{"compound": "ordered Cd0.5Hg0.5S0.125Se0.125Te0.75", "space_group": "#25", "method": "GGA-PBE", "Cd8SSeTe6–Hg8SSeTe6 mixing energy (Pmm2 endmembers as reference) [meV atom⁻¹]": 3.566}